Calculated properties

We ran r2SCAN on In2GaN3 (Cmc21) and found that its hydrogenic donor binding energy is 7.1 meV, its effective Bohr radius of a hydrogenic donor is 81.0 angstrom and its static dielectric constant for point-charge screening is 12.5.